[PBEsol] GdZrSb [I4/mmm]: resistivity at 300 K (a) = 37 μΩ cm, resistivity at 300 K (c) = 81 μΩ cm
[PBEsol] CaRhO3 [Cmcm]: resistivity at 300 K (a) = 110 μΩ cm, resistivity at 300 K (b) = 1600 μΩ cm, resistivity at 300 K (c) = 87 μΩ cm